Simulation summary

amorphous InGaZnO4, Zn atom (bonded to 4 O; 2.76 Å from the defect) at interstitial H (charge -1; as a hydroxyl; nearest metals Zn at 2.4 Å, In at 2.6 Å, In at 2.6 Å, Zn at 2.8 Å and In at 3.2 Å)
functional: DFT-r2SCAN
remark: not checked against measurements; a learned potential made the glass; it may ionize in a larger cell; metals trap two of the electrons, and in HSE06 such forms are almost never as stable as charge +1; includes a lasting rearrangement of the glass; without the cell's charged background, about 0.2 eV higher per unit of positive charge; with the core hole its sign may differ
initial-state Zn 1s core-level binding energy shift relative to the Zn average in the defect-free film: 0.26 eV
initial-state Zn 1s core-level binding energy shift relative to the same atom in the defect-free structure: 0.21 eV

amorphous In-Zn oxide (In:Zn = 1:3), Zn atom (bonded to 4 O; 3.83 Å from the defect) at interstitial H (charge +1; as a hydroxyl; nearest metals Zn at 2.5 Å, Zn at 2.5 Å, Zn at 2.6 Å, Zn at 2.6 Å and Zn at 2.6 Å)
functional: DFT-r2SCAN
remark: not checked against measurements; a learned potential made the glass; includes a lasting rearrangement of the glass; without the cell's charged background, about 0.2 eV higher per unit of positive charge; with the core hole its sign may differ
initial-state Zn 1s core-level binding energy shift relative to the Zn average in the defect-free film: 0.14 eV
initial-state Zn 1s core-level binding energy shift relative to the same atom in the defect-free structure: -0.07 eV